Computed values

transition-state theory on ωB97M-V//r2SCAN+rVV10 gives butylsilane adsorbed on methylated amorphous SiO2 (a model of SiOCH), with 2.8 Si-CH3 and 1.4 OH per nm² (1.45 nm² cell, gas at 10 Pa) (remark: not checked against measurements; one patch of a glass that a learned potential made; the slab may have a lower form) a log10 of the equilibrium site occupancy (fraction of sites) by the intact molecule at 250 °C, neglecting reactions of -7.5.